First-principles data

Q: What does PET-OMat-S+D3(BJ) (machine-learned potential) give for InSb$_3$Se$_3$Te$_3$ (Pm)?
A: The ΔH$_f$ is -0.2 eV per atom.